DFT results

r2SCAN+U run on UBaTlBr₆ (P3̄1c, trigonal) finished: me* in the ab plane = 2.8 m_e, me* along c = 2.7 m_e
r2SCAN run on Mn₅MoNb₄ (P4/mmm, tetragonal) finished: NN Mo–Mn separation = 2.63 angstrom, NN Nb–Mn separation = 2.64 angstrom
r2SCAN run on In₃ZrSc₅ (P6₃/mcm, hexagonal) finished: calculated Eg = 0.00 eV
r2SCAN run on YPt2Ge (Pnma) finished: ε′(633 nm) = 6.0, ε2 at 633 nm = 23
r2SCAN run on Pt₂RhFe₃ (P4/mmm, tetragonal) finished: average volume per atom = 13.7 A^3/atom
HSE06 run on FeTaO₄ (iron(III) tantalate) (P2/c, monoclinic) finished: calculated Eg = 3.64 eV
r2SCAN+U+rVV10 run on Li3MnBr6 (P21/c) finished: average volume per atom = 23.9 A^3/atom
r2SCAN+U+rVV10 run on Mn₂MgCs₃Cl₉ (R3m, rhombohedral) finished: me* in the ab plane = 11 m_e
r2SCAN run on Zn₂Y₆S₃ (C2/m, monoclinic) finished: mean Y Bader volume = 19.3 Å^3, mean Zn Bader volume = 34.7 Å^3, mean S Bader volume = 27.2 Å^3
HSE06 run on CrBaTeO₆ (C2, monoclinic) finished: calculated Eg^dir = 2.89 eV, calculated Eg^SOC = 2.89 eV
r2SCAN+rVV10 run on Tl(H2)(SeH) (P21/c) finished: ΔHf = -0.11 eV atom⁻¹
r2SCAN run on AlMgLa (Imma, orthorhombic) finished: N(EF) = 0.48 per eV per atom